Simulation summary

Pd2Sn (space group P-62m, #189), (10-10) face, 19.2 Å thick layer | r²SCAN | calculated Eg 0.00 eV; vs measured: bulk Pd2Sn (C37, Pnma): band gap = 0 eV (a metal, no gap)